Simulation summary

| compound | symmetry | case | method | instantaneous local magnetic moment along one axis from DMFT on the frontier bands [Bohr magnetons] |
|---|---|---|---|---|
| MoO4Sr2 | Cmce, orthorhombic | u: 3.1, j: 0.29, bands: r2scan, kelvin: 600 | r2SCAN+DMFT on the frontier bands at 600 K with U = 3.1 eV and J = 0.29 eV | 1.82 |
| corundum-type V2O3 | R-3c | bands: r2scan, kelvin: 600 | r2SCAN+DMFT on the frontier bands at 600 K | 1.9 |
| CoMg2O4 | P4122, tetragonal | bands: r2scan, kelvin: 600 | r2SCAN+DMFT on the frontier bands at 600 K | 1.02 |